Formula	Space group	Theory	Result
rhombohedral C<sub>2</sub>CsFeO<sub>6</sub>	No. 148	r2SCAN+U	energy above hull 0.0 meV/atom; density 3.64 g/cm³
hexagonal Al<sub>3</sub>Ca<sub>3</sub>MnSi<sub>2</sub>	No. 189	r2SCAN	mean interband ε2 from 800 to 2500 nm 22
tetragonal AlB<sub>2</sub>Mn<sub>5</sub>Sc<sub>2</sub>	No. 127	r2SCAN	quadrupole coupling size (Al) 3.15 MHz; highest NQR line (Al) 0.945 MHz; field gradient Vzz (B) -0.46 ×10²¹ V/m²; field gradient's asymmetry (B) 0.12; quadrupole coupling size (B) 0.453 MHz; highest NQR line (B) 0.227 MHz
tetragonal CaF<sub>8</sub>SrZn<sub>2</sub>	No. 82	r2SCAN	electrons per atom (filled shells, Zn 3d) 9.9; band centre from the valence band top (filled shells, Zn 3d) -2.50 eV; electrons per atom (filled shells, F 2p) 5.8; band centre from the valence band top (filled shells, F 2p) -1.79 eV